First-principles data

LAK on r²SCAN geometries gives an O atom (bonded to 3 In and 1 Zn; 3.39 Å from the defect) at interstitial H (charge -1; as H on metal; nearest metals Zn at 1.7 Å, In at 1.9 Å, In at 2.7 Å, In at 3.1 Å and In at 3.2 Å) in amorphous ternary oxide containing indium and zinc in a mole ratio of 2 to 1 (remark: such values missed their lab check; a learned potential made the glass; usually not the lowest form at this charge; the sign means little, as η is near 1) a quadrupole coupling C_Q of ¹⁷O of -1.92 MHz.
harmonic transition-state theory on rev-vdW-DF2 predicts that the reaction Al(dmap)I2* → Al(dmap)I* + I* on Al-terminated NiAl(100) (dmap: 1-dimethylamino-2-propoxide) (remark: this method missed its lab check on barriers; no saddle, as the path falls straight to the products) has a log10 of the forward rate constant in s⁻¹ (200 °C) of 11.8, a log10 of the forward rate constant in s⁻¹ (300 °C) of 12.0, a log10 of the forward rate constant in s⁻¹ (400 °C) of 12.1, a log10 of the backward rate constant in s⁻¹ (300 °C, per site at unit coverages) of 8.7 and a log10 of the reaction probability per collision from the gas (300 °C) of 0.0.
r²SCAN+rVV10 gives the etch step *GaF + HF(g) → *GaF-F + H (on 1 O), where F is shared with In (HF splitting its H-F bond; once the site has reacted with 1 HF) on bare amorphous InGaZnO4 (at a site with one Ga that starts bonded to O at 1.87, O at 1.89, O at 1.90, O at 1.94 and F at 2.20 Å, 1.16 nm² cell) (remark: one patch of a glass that a learned potential made; the product is barely a minimum; the reference surface relaxed to a lower form; charges from the smooth valence density) a total Bader charge of the atoms that came from the gas (with the products adsorbed) of -0.09 e.
rev-vdW-DF2 gives TiI₄* + SiI₃* -> TiI₃* + SiI₄* on Si/Ti-terminated Ti₅Si₃ (0001) (remark: the program warned about an electronic state; the barrier may be far too high, as the path may not begin at the reactant's lowest pose) a Ti-I distance in the transition state (breaking bond) of 4.35 Å, a I-Si distance in the transition state (forming bond) of 5.32 Å, a magnitude of the transition state's imaginary frequency (rigid slab) of 23 cm-1 and a zero-point correction to the forward barrier of -0.02 eV.
HSE06 on r²SCAN geometries gives cleavage fracture on (001) planes in Bi₂O₂Se [I4/mmm] (anti-ThCr2Si2-type structure, with a stepped cut in a cell of 3.89 × 7.79 Å) (remark: not checked against measurements; the clean faces are a reconstruction, which may need heat to form; may depend on the slab's thickness) a relaxed work of separation (both faces together, for the lowest structure found in r2SCAN) of 0.737 J/m².
HSE06 predicts that C on O's site next to Ta on Zr's site in monoclinic ZrO2 [P21/c] (charge 0, spin 1/2, on the O site with 4 Zr at a mean 2.21 Å, about C1 symmetry) (remark: this charge is never the stable one) has a net spin on all the C atoms of 0.69 electrons, a net spin on all the O atoms of 0.20 electrons, a net spin on all the Ta atoms of -0.01 electrons and a net spin on all the Zr atoms of 0.12 electrons.
DD-RSH-CAM gives a Cr interstitial in Al₈SbAs₇ [F-43m] (atomically ordered alloy) (remark: a lower state may be missing; a charge may not be stable; a further charge may be stable; this method missed its lab check) a highest stable charge of 2 e.
HSE06 predicts that Sn on Hf's site next to Y on Hf's site in monoclinic HfO2 [P21/c] (charge +1, spin 1, about C1 symmetry, nucleus: O with 2 Hf at 2.11 to 2.20 Å and 1 Y at 2.25 Å, with the most spin) has a principal ¹⁷O hyperfine value (smallest in size) of 37.1 MHz, a principal ¹⁷O hyperfine value (middle in size) of 37.8 MHz, a principal ¹⁷O hyperfine value (largest in size) of -139 MHz and a core-polarization part of the isotropic ¹⁷O hyperfine coupling of 49.9 MHz.
harmonic transition-state theory on RPBE//rev-vdW-DF2 predicts that the reaction Ta(NH2)I4* + H* → Ta(NH2)I3* + HI* on N-terminated ε-TaN(10-11) (remark: the barrier may be far too high, as the path may not begin at the reactant's lowest pose; no saddle, and the path may rise further) has a log10 of the forward rate constant in s⁻¹ (200 °C, per site at unit coverages) of -9.6, a log10 of the forward rate constant in s⁻¹ (300 °C, per site at unit coverages) of -5.7, a log10 of the forward rate constant in s⁻¹ (400 °C, per site at unit coverages) of -2.9 and a log10 of the backward rate constant in s⁻¹ (300 °C, per site at unit coverages) of 4.8.
RPBE on r²SCAN geometries predicts that vacancy-mediated Ti diffusion in NbAl₃ [I4/mmm] (on the Al sublattice, in a pair with one Al vacancy) (remark: not checked against measurements) has a solute-vacancy binding energy (positive if they attract) of 0.19 eV.
rev-vdW-DF2//r²SCAN+rVV10 predicts that the reaction H2O → OH* + H* (dissociative adsorption) on bare rutile TiO₂(110) (surface cell area 1.15 nm²) (remark: not checked against measurements; sensitive to the slab's thickness) has an adsorption energy before reaction (negative if bound) of -0.97 eV and a reaction energy (from the separated reactants to the product) of -1.05 eV.
HSE06 predicts that V_O–S complex near the a-La₂O₃/a-SiO₂ interface (in the amorphous La₂O₃, 1.8 Å away from interface 1) (remark: one site in one model; its depth differs with its charge) has a net spin moment (charge state -1) of 1 μB, a length of the S atom's shortest bond, to La (charge state -1) of 2.950 Å, an intrinsic atomic orbital (IAO) charge of the S atom (charge state -1) of -0.60 e and a largest Hirshfeld spin of one atom, on La (charge state -1) of 0.34 μB.
r²SCAN+rVV10 on rescaled rev-vdW-DF2 geometries predicts that In substituting for one N atom in the outermost layer of the TiN(100) surface (In displaced from the lattice site after relaxation) (remark: the same calculation in rev-vdW-DF2 missed its lab check on pure metals; run without spin, though it may be magnetic) has a substitution energy (In taken from gaseous InH3 minus 3/2 H2, N returned to gaseous NH3 minus 3/2 H2) of 0.57 eV.
RPBE ΔSCF on r²SCAN+rVV10 geometries predicts that a Si atom (in Cl3Si; bonded to 3 Cl, and to Al of the surface) of the adsorbed product of the step SiCl4 → SiCl3* + Cl* on adsorbate-free Al (111) facet (coverage 0.91 × 10¹⁴ cm⁻²) (remark: not checked against measurements; the product may have lower forms) has a core-level Si 2p3/2 binding-energy shift (relative to Si bonded to 4 Cl in gaseous SiCl4, after adding the adsorbate-free surface's work function) of -4.49 eV.
HSE06 gives a Co interstitial in alpha-Al₂O₃ (charge +1, spin 1, about S6 symmetry, nucleus: O with 4 Al at 1.88 to 2.03 Å and 1 Co at 2.05 Å, 2.05 Å from the atom with the most spin, mean of 6 alike) a principal ¹⁷O hyperfine value (smallest in size) of -15.0 MHz, a principal ¹⁷O hyperfine value (middle in size) of -15.2 MHz, a principal ¹⁷O hyperfine value (largest in size) of -26.9 MHz and a core-polarization part of the isotropic ¹⁷O hyperfine coupling of 1.91 MHz.
harmonic transition-state theory on optB88-vdW//rev-vdW-DF2 gives the decomposition of adsorbed SiH to H and Si adatoms over cobalt/silicon-terminated CoSi₂(110) (remark: the same calculation in rev-vdW-DF2 missed its lab check on barriers) a log10 of the forward rate constant in s⁻¹ (200 °C) of 7.8, a log10 of the forward rate constant in s⁻¹ (300 °C) of 8.8, a log10 of the forward rate constant in s⁻¹ (400 °C) of 9.5 and a log10 of the backward rate constant in s⁻¹ (300 °C, per site at unit coverages) of 11.1.
transition-state theory with Eckart tunneling on ωB97M-V//ωB97X-D3(BJ) gives the gas-phase protolysis WOClI3 + HI → WOI4 + HCl (remark: this method missed its lab check on rates) a log10 of the rate constant in cm³ molecule⁻¹ s⁻¹ (100 °C, high-pressure limit) of -21.5, a log10 of the rate constant in cm³ molecule⁻¹ s⁻¹ (200 °C, high-pressure limit) of -19.9, a log10 of the rate constant in cm³ molecule⁻¹ s⁻¹ (300 °C, high-pressure limit) of -18.9 and a log10 of the rate constant in cm³ molecule⁻¹ s⁻¹ (400 °C, high-pressure limit) of -18.2.
PBE0-D3(BJ) on r²SCAN+rVV10 geometries predicts that the reaction B-N + HCl → B-Cl + H-N of one molecule with one B-N bond in amorphous sp²-bonded BN (at one 1.46 Å bond picked as typical, with the attacked B bonded to 3 N, and the leaving N to 3 B at angles of 121° and 129° to the bond) (remark: the glass is a bond-switching model) has a calculated gap of the cell at Γ (before the molecule comes) of 4.21 eV.
HISS gives an O vacancy with added 2 H near the interface of SiO2 on Si(001) (model 3) (in the amorphous SiO₂, 5.6 Å away from interface 1) (remark: one site in one model; one charge is only metastable; the passivant doesn't stay bonded at the defect; includes a wider rearrangement of the stack; its depth differs with its charge; the same calculation in HSE06 missed its lab check) a transition level above valence band of Si (+2/0) of -1.40 eV.
LAK on r²SCAN geometries gives a Ga atom (bonded to 4 O; 3.25 Å from the defect) at an O vacancy with one H 6.0 Å away (charge -1; as H on metal; the missing O was bonded to 1 In and 2 Ga; the metals nearest to the vacant site are In at 2.0 Å, Zn at 2.3 Å, Ga at 2.5 Å, Ga at 3.0 Å and In at 3.1 Å) in amorphous mixed oxide of indium, gallium and zinc in the atomic proportions 2:3:1 (remark: such values missed their lab check; a learned potential made the glass; it may ionize in a larger cell; metals trap two of the electrons, and in HSE06 such forms are almost never as stable as charge +1) a quadrupole coupling C_Q of ⁷¹Ga of -13.9 MHz.
rev-vdW-DF2 predicts that the reaction Pt(MeCp)(CH3)3(g) + CH3CH(CH3)OH(g) → Pt(s) + cyclo[C(CH2)CHCHCHCH](g) + CH3C(CH3)O(g) + 3 CH4(g) (remark: this method missed its lab check, putting depositions too far uphill) has an electronic reaction energy of -1.21 eV, a reaction free energy with each gas at 1 bar (200 °C) of -3.36 eV, a reaction free energy with each gas at 1 bar (300 °C) of -3.76 eV and a reaction free energy with each gas at 1 bar (400 °C) of -4.15 eV.
RPBE//rev-vdW-DF2 gives the elementary step CH₃CH₂OH* → CH₃CH₂O* + H* on (CH₃)₃CN-covered Mo(110) with 2.9 preadsorbed (CH₃)₃CN per nm² (1.75 nm² surface supercell) (remark: not checked against measurements) a reaction energy (each species adsorbed separately) of -1.09 eV.
r²SCAN molecular dynamics predicts that the recoil ejection of Al(NH2) from the surface of AlN(10-10), with one NH2 on each top Al and one H on each top N (kick along the outward normal to the group Al(NH2) as a whole, which has 3 Al-N bonds to the surface and whose Al lies 2.49 Å below the highest atom, 0.93 nm² cell at 0 K, one trajectory after a recoil of 17.25 eV) has a magnetic moment within the Al(NH2)'s atomic spheres (at 6.17 fs) of 0.00 μB, a magnetic moment within the Al(NH2)'s atomic spheres (at 12.6 fs) of 0.00 μB, a magnetic moment within the Al(NH2)'s atomic spheres (at 19.36 fs) of 0.00 μB, a magnetic moment within the Al(NH2)'s atomic spheres (at 28.2 fs) of 0.00 μB, a magnetic moment within the Al(NH2)'s atomic spheres (at 37.2 fs) of 0.00 μB and a magnetic moment within the Al(NH2)'s atomic spheres (at 49.2 fs) of 0.14 μB.
r²SCAN+rVV10//rev-vdW-DF2 predicts that SiH₂I₂* → SiHI₂* + H* on I-precovered Co/Si-terminated CoSi(100) (5.1 I/nm²) (1.17 nm² surface supercell) (remark: not checked against measurements; it may split as it lands; the layer rearranges into a higher form than its reference, and a lower one may exist; the search may have missed a lower arrangement of the layer; the slab's lower magnetic state isn't used) has a reaction energy (each species adsorbed separately) of 0.14 eV.
HSE06 ΔSCF gives a Si atom (bonded to 3 Si at 2.32 to 2.36 Å and 1 Ge at 2.39 Å; 3.8 Å from the defect's centre; 7.8 Å into the Si0.75Ge0.25 from the interface) at a Ge vacancy (charge -1; spin moment 1 μB; 7.7 Å into the Si0.75Ge0.25 from the interface) in a stack of SiO2 on Si0.75Ge0.25(001) strained to Si (remark: atoms' shifts narrowly missed their lab check; one small model of the interface; the alloy is an ordered stand-in; the mean of any spin-split line; the frozen core made Si's shifts 12% too large in test molecules) a core-level Si 2p binding-energy shift (relative to the mean line inside the Si0.75Ge0.25 without the defect) of -0.59 eV.
r²SCAN+rVV10 on r²SCAN geometries predicts that one impact of a neutral 25 eV Kr atom on Si0.5Ge0.5(100)-(2×1), with one Cl on each dimer atom (incident along the normal, on a line that passes 0.53 Å from Cl 2.0 Å above the top and 1.22 Å from Ge at the top, slab at 0 K, at the moment of the greatest force on the projectile) (remark: not checked against measurements; one trajectory, not a mean) has a potential energy (relative to the slab at rest and the projectile far away) of 9.13 eV.
HSE06-D3(BJ)//r²SCAN+rVV10 with a ωB97M-V cluster correction predicts that the reaction AlCl3(g) → AlCl2* + Cl* (dissociative adsorption) at two bonded surface atoms (bare Ge and bare Ge) on otherwise H-passivated Ge(110) surface (surface cell area 1.36 nm²) (remark: not checked against measurements) has an adsorption energy before reaction (negative if bound) of -1.72 eV and a reaction energy (from the separated reactants to the product) of -1.50 eV.
HSE06 gives an O vacancy with added NH near the interface of amorphous HfO2 on amorphous In2O3 (1.3 Å into the amorphous In2O3 from interface 1) (remark: one site in one model; the passivant doesn't stay bonded at the defect; the defect moves or rebonds away from this site; its depth differs with its charge) a net spin moment (charge state +6) of 0.00 μB.
PBEsol on r²SCAN geometries gives substitutional lithium on an copper site in a-Cu₅₀Zr₅₀ (site average) (remark: not checked against measurements; a learned potential made the glass) a substitution energy (against bulk Li and bulk Cu) of 1.05 eV.
RPBE predicts that an ordered alloy with Ru substituting for 1 of 16 Cu atoms in Cu [Fm-3m] (neutral Im-3m Cu₁₅Ru cell) has a mean lattice constant a (of the host's cell) of 3.687 Å.
r²SCAN+rVV10 on rev-vdW-DF2 geometries predicts that an ordered monolayer of the sulfonic acid C4H10O3S (R-SO3H → RSO3* + H*, R = butyl, H* on a surface anion) on bare rutile SnO₂(110) (packing density 4.66 molecules/nm², 2 per supercell) (remark: not checked against measurements; sensitive to the slab's thickness; not every molecule is bonded to the surface) has a reaction energy per molecule (from the uncoated surface and the gas, negative if favourable) of -2.64 eV.
PBEsol on HSE06 geometries predicts that a C–Ti defect pair (C_O–Ti_Hf) in HfZrO₄ [Pc] (polar orthorhombic phase, Hf and Zr in alternate (001) planes, charge -1, spin 1/2, on the O site with 2 Hf and 1 Zr at a mean 2.11 Å, about C1 symmetry, nucleus: Ti with 1 C at 1.90 Å and 6 O at 2.06 to 2.42 Å, part of the defect, 1.9 Å from the atom with the most spin) (remark: transition-metal guests' couplings missed their lab check; this charge is never the stable one; much of the isotropic part may be the PAW potential's error; the orbital term is left out, and may be large) has an isotropic ⁴⁷Ti hyperfine coupling a of 3.06 MHz.